DFT results

crystal & symmetry & system & method & remark & result \\
\hline
GaN (P63mc) at a doping level of 1.2×10²¹ cm⁻³ (2.78% substitution of N by S) & - & non-SOC calculation, ordered array of neutral impurities, host at its undoped r2SCAN lattice constants & r²SCAN & not checked against measurements & doping-induced valence band edge shift (aligned at the host cores) -0.040 eV; fraction of spectral weight preserved at the valence band edge 98 %; S contribution to the valence band maximum 1.5 %; dopant-induced CB edge shift (host-core reference) -0.015 eV; unfolded spectral weight of the conduction band minimum 98 %; sulfur character of the conduction band edge 0.9 % \\
opposite-side Se divacancy in free-standing 1T-phase monolayer SnSe$_{2}$ & - & - & r2SCAN+rVV10 & depends on the cell's size; not checked against measurements & pair binding energy (energy cost of separating the pair) for neutral defects 1.00 eV \\
the gas-phase dissociation WOCl4(C2H4)⁻ → WOCl3(C2H4)⁻ + Cl & - & - & ωB97M-V//ωB97X-D3(BJ) & not checked against measurements & dissociation energy D_0 3.01 eV \\
Ta6 cluster on Cu(100) & - & before reaction with the surface & RPBE & the same calculation in r2SCAN+rVV10 missed its lab check; a larger cell may hold a lower, longer shape; rests on an intact structure that is metastable against reacting with the surface & energy of the heaped or upright form less the flat-lying form -0.06 eV \\
InP$_{3}$ & R$\bar{3}$m & r2SCAN lattice parameters and atomic positions & r2SCAN + SOC & - & resistivity–mean free path product for transport along a, constant-λ approximation 91.7 ×10⁻¹⁶ Ω m²; ρλ along the c axis at constant λ 88.8 ×10⁻¹⁶ Ω m²; product of bulk resistivity and electron mean free path ρ$_{0λ}$ (constant λ, conductivity averaged over directions) 90.7 ×10⁻¹⁶ Ω m² \\
COOH* dissociation to CO* + OH* on NbSi$_{2}$(10$\bar{1}$2)-Si & - & - & harmonic transition-state theory on r2SCAN+rVV10//rev-vdW-DF2 & the same calculation in rev-vdW-DF2 missed its lab check on barriers; the surface itself rearranges & log10 k$_{fwd}$ (s⁻¹) at 200 °C 3.6; log10 k$_{fwd}$ (s⁻¹) at 300 °C 5.4; log10 k$_{fwd}$ (s⁻¹) at 400 °C 6.7; log10(k$_{rev}$/s⁻¹) at 300 °C, per site at unit coverages -6.3 \\
CH3N(CH3)CH2CN(CH3)CH3 adsorbed on Co(0001) & - & - & RPBE//rev-vdW-DF2 & the same calculation in rev-vdW-DF2 missed its lab check & formation energy E$_{f}$ with respect to gaseous CH$_{4}$, NH$_{3}$ and H$_{2}$ 8.44 eV \\
oxygen vacancy (V_O) in amorphous indium zinc oxide with In:Zn = 1:5 & - & electron chemical potential at the CBM, ½O$_{2}$ as the reservoir & HISS & a learned potential made the glass; not checked against measurements & std. dev. of formation energy over sites, q = +2 0.66 eV \\
substitutional Sc on the Al site with a paired N vacancy at the 180° domain boundary on the (21$\bar{3}$0) plane in wurtzite AlN & - & IDB* inversion domain boundary, kinks every 2½ unit cells, wall step by motion of these kinks, defect charge +1, positions (0.333, 0.667, 0) and (0.333, 0.667, -0.5) in units of the nonpolar parent's lattice vectors, 1 defect per 82 Å² of wall & HSE06 on r2SCAN+rVV10 geometries & not checked against measurements; uncorrected for its images' field, which can attract the wall & energy barrier for the domain wall to step through the defect in the easier direction 0.584 eV; energy barrier for the domain wall to step through the defect in the harder direction 0.627 eV; highest overall energy barrier for domain-wall motion past the defect in the easier direction 1.361 eV; overall activation energy for the domain wall to cross the defect, harder direction 1.491 eV \\
bare cobalt(0001) versus amorphous SiO$_{2}$, OH coverage 4.1 nm⁻² & - & initial uptake of tricarbonyl(trimethylenemethane)ruthenium after the inhibitor 3-hexyne (100 Pa; a full layer wherever it stays), partial pressure of the precursor: 10 Pa & transition-state theory on rev-vdW-DF2//r2SCAN+rVV10 (no better than guessing on published processes) & this method missed its lab check on sticking probabilities; first steps on ideal surfaces, not a film's selectivity; one patch of a glass that a learned potential made; the reference surface relaxed to a lower form; the slab has a lower form; this approach missed its lab check on selectivity; uptake on Co(0001) is rough & log10(R_Co(0001)/R_SiO$_{2}$) for uptake at 150 °C -22.6 \\
0.25 ML O(hcp)/Ru(0001)-(2×2) & - & N atom (bonded to 3 Ru of the surface) of adsorbed atomic N, surface coverage 0.99 nm⁻² & r2SCAN on r2SCAN+rVV10 geometries & - & ground-state Bader charge of N -0.76 e; N Bader charge (core-hole state, incl. hole charge) -0.84 e; Bader electron gain ΔN of the adsorbate in response to core ionization (overestimates the transferred charge) 1.08 \\
AlMeCl2 adsorbed on amorphous HfO2 with 6.7 OH per nm² & - & undissociated, 0.84 molecules/nm² & rev-vdW-DF2//r2SCAN+rVV10 & not checked against measurements; partly dissociated, with a bond stretched by over 18%; one small patch, and a learned potential made the glass; counts from the monomer, though the vapour can be largely dimers & E$_{ads}$ (negative for stable adsorption) -2.32 eV \\
Ga$_{2}$O$_{3}$ in the amorphous state & - & Ga atom (bonded to 4 O; to 5 O without the defect; 3.61 Å from the defect) at an O vacancy holding two H (charge 0; as two H on metals; the missing O was bonded to 3 Ga; nearest metals Ga at 1.8 Å, Ga at 1.8 Å, Ga at 2.5 Å, Ga at 3.1 Å and Ga at 3.5 Å) & r²SCAN & such values missed their lab check; a learned potential made the glass & nuclear quadrupole coupling constant C_Q of ⁷¹Ga 11.5 MHz; EFG tensor asymmetry 0.82 \\
clean Mo(110) & - & reaction Mo(PhEt)2 → C16H19Mo* + H* (by C-H scission; Mo(PhEt)2 = bis(ethylbenzene)molybdenum) at a full inhibitor layer of trimethoxy(propyl)silane (bound by Si(nPr)(OMe)3 → SiC5H13O2* + CH2O* + ½ H2; 2.0 per nm²), less one molecule per cell,, 1.54 nm² supercell & r2SCAN+rVV10 & not checked against measurements; from a constrained structure, not a true saddle & transition-state level, with the zero of energy at the separated reactants -1.41 eV; E$_{TS}$(inhibited) − E$_{TS}$(uninhibited), each at its best site 2.12 eV \\
amorphous Si$_{2}$N$_{2}$O (1.7 NH$_{2}$/nm², 3.4 OH/nm², 3.4 NH/nm²) & - & reaction N-H* + Hf(NEtMe)4 → N-Hf(NEtMe)3* + HNEtMe (Hf(NEtMe)4 = tetrakis(ethylmethylamido)hafnium), A = 1.18 nm², P = 10 Pa & transition-state theory on rev-vdW-DF2//r2SCAN+rVV10 & this method missed its lab check on sticking probabilities; crowded by its periodic images; its edge-sharing tetrahedra may be unusually reactive; one patch of a glass that a learned potential made; the slab has a lower form; with estimated vibrations & log10 of the site-normalised net rate (s⁻¹) at 150 °C, parallel reactions not considered -1.9; log10 of the site-normalised net rate (s⁻¹) at 250 °C, parallel reactions not considered -3.4; log10 of the site-normalised net rate (s⁻¹) at 350 °C, parallel reactions not considered -4.5; log10 of the site-normalised net rate (s⁻¹) at 450 °C, parallel reactions not considered -5.2 \\
pseudomorphic V on Ni(111) & - & - & rev-vdW-DF2 & the same calculation in r2SCAN+rVV10 missed its lab check on wetting; the program warned about an electronic state & binding energy per atom of the first monolayer relative to free atoms (positive = bound) 5.24 eV \\